TeEt2 adsorbed on hydroxylated α-Al2O3(0001), with 15.3 bridging OH per nm², 0.73 intact molecules per nm² | r2SCAN+rVV10 | smallest interatomic distance between non-bonded adsorbate Te and surface H atoms 2.77 Å